Calculated properties

With PBEsol at r2SCAN's lattice, we obtain for the nitrogen–nitrogen complex (N_i–N_i) in wurtzite aluminum nitride (charge -2, Cs symmetry, local vibrational mode: the 2nd highest of 2, an asymmetric N-N-Al stretch) a harmonic wavenumber of 1021 cm-1.
With r2SCAN meta-GGA, we obtain for B-La co-doped h-BN-like AlN (8.33% B, 8.33% La of cation sites), constrained to be planar (cell and ions relaxed to zero stress, single Al40B4La4N48 SQS cell) (remark: not checked against measurements) an energy relative to the wurtzite phase of 304.9 meV per formula unit.
Calculations on the etch step (*O)3Si(OH) + H2O(g) → (*O)2Si(OH)2 + *OH (H2O breaking the Si-O back bond) on amorphous SiO2 with a free OH density of 1.4 nm⁻² (Si site with initial Si-O bond lengths of 1.62, 1.63, 1.65 and 1.66 Å, cleavage of the 1.66 Å bond, 1.45 nm² surface cell) with transition-state theory on HSE06-D3(BJ)//r2SCAN+rVV10 with a ωB97M-V cluster correction (remark: r2SCAN+rVV10 missed its lab check on barriers; one patch of a glass that a learned potential made; one site of one small amorphous model; the surface is metastable, as it has a lower form) yield a log10 of the rate of crossing the barrier in s⁻¹ (from the gas at 1 Torr, per free site, 250 °C) of 2.1, a log10 of the rate of crossing the barrier in s⁻¹ (from the gas at 1 Torr, per free site, 600 °C) of 2.1, a log10 of the rate constant of crossing the barrier in s⁻¹ (from the adsorbed state, 25 °C) of 1.9, a log10 of the rate constant of crossing the barrier in s⁻¹ (from the adsorbed state, 250 °C) of 6.2 and a log10 of the rate constant of crossing the barrier in s⁻¹ (from the adsorbed state, 600 °C) of 8.5.
Calculations on a Si atom (in C3H9Si; bonded to 3 C, and to O of the surface) of reacted SiMe3Cl (split into C3H9Si (on O) and Cl (on W)) on W(110)-(2×1) with 0.5 ML of O in threefold hollow sites (0.88 nm⁻² coverage) with r2SCAN ΔSCF on r2SCAN+rVV10 geometries (remark: not checked against measurements; other products may be lower) yield a core-level Si 2p3/2 binding-energy shift (relative to Si bonded to 3 C and Cl in gaseous SiMe3Cl, after adding the adsorbate-free surface's work function) of -0.82 eV, an initial-state part of the Si 2p3/2 shift (relative to Si bonded to 3 C and Cl in gaseous SiMe3Cl, after adding the adsorbate-free surface's work function) of 0.85 eV and a final-state (screening) part of the Si 2p3/2 shift (relative to Si bonded to 3 C and Cl in gaseous SiMe3Cl, after adding the adsorbate-free surface's work function) of -1.67 eV.
With r2SCAN + one-dimensional multiphonon theory with HSE06 coupling, we obtain for Ir on Ti's site in rutile TiO2 (P42/mnm) (net spin 1 μB at charge 0 and 0 μB at charge -1) (remark: depends on the cell's size; depends on where the coupling is taken; such values missed their lab check badly, and real capture can be far faster) a direct multiphonon capture cross-section at 300 K (electron capture at charge 0) of 5.5e-18 cm².
Calculations on Sr5Ti4O13:Al,Nb (RP structure, 1 Al_Ti and 1 Nb_Ti per 2 f.u.) (minimum-energy arrangement found, unstressed, space group C2, Ruddlesden-Popper parent axes a ≤ b) with PBEsol on r2SCAN+rVV10 geometries (remark: not checked against measurements) yield a mean Born effective charge of Nb along a of 6.24 e, a mean Born effective charge of Nb along b of 6.25 e, a mean Born effective charge of Nb along c of 7.92 e, a mean Born effective charge of Al along a of 4.07 e, a mean Born effective charge of Al along b of 4.07 e and a mean Born effective charge of Al along c of 4.12 e.
Calculations on a-ZrO2/a-Al2O3 interface with a nearby oxygen vacancy (5.4 Å into the amorphous ZrO2 from interface 1, total charge 0, reaction: the O vacancy + H2 → 2 H on its cations) with r2SCAN meta-GGA (remark: one path at one site in one model; the start was held apart, and is no minimum; the H2 is bound to the site; a doubtful saddle; no saddle lies above both ends; the climb out of an intermediate well exceeds this barrier; more than one step, with one saddle converged; not checked against measurements) yield a forward barrier of 0.00 eV.
With r2SCAN meta-GGA, we obtain for a Zn atom (bonded to 4 O at 1.94 to 2.05 Å) (the lower in coupling of 2 such) in amorphous In-Ga-Zn oxide (In:Ga:Zn = 1:3:6) (defect-free, quenched sample 7) (remark: such values missed their lab check; a learned potential made the glass) a quadrupole coupling C_Q of ⁶⁷Zn of 9.4 MHz and a field-gradient asymmetry η of 0.82.
With r2SCAN on r2SCAN+rVV10 geometries, we obtain for reacted ZnEt2 (split into C2H5Zn (on Ta) and C2H5 (on Ta)) on adsorbate-free Ta(110) (0.81 nm⁻² coverage) (remark: other products may be lower) a work function with the adsorbate of 4.43 eV.
Calculations on substitutional rhenium on the cadmium site (Re_Cd) in hawleyite (cadmium sulfide) with r2SCAN meta-GGA (remark: the spin is unsure) yield a unpaired electrons (charge +3) of 2, a unpaired electrons (charge +2) of 1, a unpaired electrons (charge +1) of 0.0, a local moment on the Re atom (charge +3, in its PAW sphere) of 1.31 μB and a local moment on the Re atom (charge +2, in its PAW sphere) of 0.70 μB.
Calculations on the vacancy–sulfur complex (V_N–S_N) in wurtzite gallium nitride (No. 186) (charge +1, spin 1/2, about C1 symmetry, nucleus: N with 4 Ga at 1.93 to 1.95 Å, 1.93 Å from the atom with the most spin) with DD-PBE0 on HSE06 geometries yield an isotropic ¹⁴N hyperfine coupling a of 24.2 MHz, an axial ¹⁴N hyperfine coupling b (A∥ = a + 2b) of 2.90 MHz, a quadrupole coupling eQVzz/h of ¹⁴N of 0.27 MHz and a net spin on the atom (in its Voronoi cell) of 0.064 electrons.
Calculations on the yttrium–fluorine complex (Y_Hf–F_O) in o-hafnium oxide (No. 29) (charge -1, spin 1/2, on the O site with 3 Hf at a mean 2.10 Å, about C1 symmetry, nucleus: Y with 7 O at 2.14 to 2.91 Å and 1 F at 2.36 Å, part of the defect, 3.88 Å from the atom with the most spin) with HSE06 hybrid DFT (remark: hardly checked against measurements for such a metal; this charge is never the stable one; the electron may be partly the host's own; the isotropic part lacks core polarization) yield a principal ⁸⁹Y hyperfine value (smallest in size) of -0.14 MHz, a principal ⁸⁹Y hyperfine value (middle in size) of -0.20 MHz and a principal ⁸⁹Y hyperfine value (largest in size) of -0.47 MHz.